First-principles data

D022 NbPd3(101) (I4/mmm, no. 139), outermost layer Pd, subsurface Pd and Nb and, on the other side, outermost layer Pd, subsurface Nb by DFT-r2SCAN → surface energy γ̄ (mean of top and bottom surfaces) 2.33 J m⁻², mean direction-averaged surface stress (tensile positive) 2.5 N/m
Sb2S3 (antimony sulfide) (C2/m, no. 12), Te-on-Sb substitution, crystallographic site 4i, (x, y, z) = (0.13, 0, 0.49) by DFT-HSE06 → (+/−) CTL above the VBM 1.09 eV, (+/−) CTL below the CBM 0.52 eV